DFT results

TiSi2C3 in Pmm2 / DFT-PBEsol / volume 11.2 Å^3/atom
CaScSe2 in No. 123 / revTPSS / electronic DOS in a window of about ±0.2 eV centered on the Fermi energy 0.413 states/eV per atom / mean Fermi velocity ⟨vF⟩ 5.687 10⁵ m/s
Na2Li2SrP2 in R-3m / SG4 (remark: doubtful) / average high-frequency dielectric constant 7.901 / direction-averaged n(0) 2.811
NbWS2Te2 in No. 187, constrained to the TiWS2Te2 lattice / r²SCAN+rVV10 (remark: without LO-TO splitting) / highest optical phonon frequency at Γ 374 cm-1
W8Hg in I4/mmm / DFT-r2SCAN / formation energy from the elements 0.32 eV/atom
Mo4WRu in No. 123 / DFT-PBEsol / elastic modulus C33 414.1 GPa / elastic modulus C44 117.1 GPa / orientationally averaged unscreened plasma frequency 5.109 eV / unscreened plasma energy in the basal plane 5.321 eV / c-axis unscreened plasma energy 4.655 eV / direction-averaged resistivity scaling figure of merit (ρ0λ) 8.818 10⁻¹⁶ Ω m²
NaLi3Zr2Se6 in No. 5 / DFT (LDA) (remark: doubtful: it includes the strain energy of another functional's geometry) / formation energy referenced to the C2/m phases of Na2ZrSe3 and Li2ZrSe3 8.516 meV per atom
Pt2AgB in No. 164 / DFT (LDA) / formation energy from the elements -0.10 eV/atom
BaPdZnAl in No. 160 / PET-OMat-S (machine-learned potential) / lowest optical-branch frequency at the BZ center (negative for an imaginary mode) 49.14 cm-1
Cu2ZnSnS2Te2 in Fmm2 / DFT (LDA) / volume 23.0 Å^3/atom
Hf3InB in No. 221 / DFT-PBEsol / formation energy from the elements -0.39 eV/atom
BaZrP2 in No. 166 / OFR2 / electronic DOS in a window of about ±0.2 eV centered on the Fermi energy 0.161 states/eV per atom / mean Fermi velocity ⟨vF⟩ 5.094 10⁵ m/s
Fe4Al3GaGe4 in No. 107 / DFT-HSE06 (remark: without LO-TO splitting) / highest optical phonon frequency at Γ 377 cm-1
TiIrAl3 in No. 156 / optB88-vdW / electronic DOS in a window of about ±0.2 eV centered on the Fermi energy 0.602 states/eV per atom
CsK2LiCl4 in Cmmm / HISS+SOC / Debye temperature from elastic constants 179.0 K
Cu2GeO3 in No. 44 / DFT-PBEsol (remark: without LO-TO splitting) / highest optical phonon frequency at Γ 666 cm-1